grain boundary diffusion of S along the Σ5 (210)[001] symmetric tilt grain boundary in fcc Ir by RPBE (remark: the same calculation in r2SCAN missed its lab check) → energy difference between substitutional S and the most stable state of S there 0.00 eV, energy of the S_Ir–V_Ir pair relative to the most stable S state there 0.62 eV, excess energy of interstitial or interstitialcy S over the most favorable S state there 0.45 eV
sulfur diffusion along the (11-24)[1-100] symmetric tilt grain boundary in hexagonal close-packed ruthenium by RPBE (remark: the same calculation in r2SCAN missed its lab check) → energy difference between substitutional S and the most stable state of S there 0.07 eV, energy of the S_Ru–V_Ru pair relative to the most stable S state there 1.07 eV, excess energy of interstitial or interstitialcy S over the most favorable S state there 0.00 eV
S diffusion along the coincidence interface of Rh(111) with N-terminated wurtzite AlN(000-1), matched at 4:3 surface cells, rotated by 30°, AlN strained by -0.1% and -0.1% by r²SCAN (remark: this method missed its lab check; an idealized interface) → energy difference between substitutional S and the most stable state of S there 0.00 eV
S diffusion along the coincidence interface of Cu(111) with Al-terminated wurtzite AlN(0001), matched at 13:9 surface cells, rotated by 13.9°, AlN strained by -2.2% and -2.2% by PBEsol (remark: the same calculation in r2SCAN missed its lab check; an idealized interface) → energy difference between substitutional S and the most stable state of S there 0.00 eV, energy of the S_Cu–V_Cu pair relative to the most stable S state there 0.77 eV, excess energy of interstitial or interstitialcy S over the most favorable S state there 1.49 eV
sulfur diffusion along the coincidence-site-lattice interface between iridium (111) and nitrogen-terminated TiN(111), matched at 16:13 surface cells, rotated by 13.9°, TiN strained by 0.8% and 0.8% by r²SCAN (remark: this method missed its lab check; an idealized interface) → energy difference between substitutional S and the most stable state of S there 0.02 eV, energy of the S_Ir–V_Ir pair relative to the most stable S state there 0.60 eV, excess energy of interstitial or interstitialcy S over the most favorable S state there 0.00 eV